DFT results

With DFT-r2SCAN, we obtain for LaMg15 (P-6m2) a CIE L* of 93, a CIELAB a* (+ red, − green) of 0.00, a CIE 1976 b* coordinate of -1 and a CIE 1976 a,b chroma of 1.
Calculations on Sc3Cu4Zn2 (C2/m) with DFT-r2SCAN yield a Bader volume averaged over Sc sites of 11.4 Å3, a Bader volume averaged over Cu sites of 18.2 Å3 and a Bader volume averaged over Zn sites of 17.9 Å3.
With DFT-r2SCAN, we obtain for Ti3Rh2Si3 (Cmcm) an atomic volume of 15 Å^3/atom.
With DFT-r2SCAN, we obtain for Nd2ONBr (P3m1) an absolute value of the nuclear quadrupole coupling constant of nitrogen of 0.445 MHz, a highest pure quadrupole resonance frequency of nitrogen of 0.334 MHz, an electric field gradient Vzz at Br of 7.30 ×10²¹ V/m², an electric field gradient asymmetry η at the bromine nucleus of 0.00, an absolute value of the nuclear quadrupole coupling constant of bromine of 54.5 MHz and a highest pure quadrupole resonance frequency of bromine of 27.3 MHz.